DFT results

[HSE06 ΔSCF on r2SCAN geometries] a-InGaZnO4 (cooling rate 3 K/ps), O atom (neighbours Zn at 1.95 Å (which has 4 O), In at 2.01 Å (4 O), In at 2.09 Å (5 O)), pristine, quenched model 2 (remark: not checked against measurements; a learned potential made the glass): core-electron binding energy shift ΔCEBE of O 1s from the O mean in the defect-free film = -0.22 eV